{"formula": "hydrogen-terminated silicon (100) (2×1, one hydrogen per dimer atom) compared to amorphous SiO2 with 4.1 OH groups per square nanometer", "case": "initial uptake of (cyclopentadienyl)trimethoxohafnium with no inhibitor, at 10 Pa precursor", "xc": "transition-state theory on r2SCAN+rVV10 (no better than guessing on published processes)", "remark": "this method missed its lab check on sticking probabilities; first steps on ideal surfaces, not a film's selectivity; one patch of a glass that a learned potential made; the limits are for a further step that takes 1 s or no time; the slab has a lower form; this approach missed its lab check on selectivity", "lower limit of log10 of the uptake rate on H-terminated Si over that on SiO2 (150 °C)": -16.3, "lower limit of log10 of the uptake rate on H-terminated Si over that on SiO2 (250 °C)": -14.7, "lower limit of log10 of the uptake rate on H-terminated Si over that on SiO2 (350 °C)": -13.0, "upper limit of log10 of the uptake rate on H-terminated Si over that on SiO2 (150 °C)": -10.7, "upper limit of log10 of the uptake rate on H-terminated Si over that on SiO2 (250 °C)": -10.2, "upper limit of log10 of the uptake rate on H-terminated Si over that on SiO2 (350 °C)": -9.3}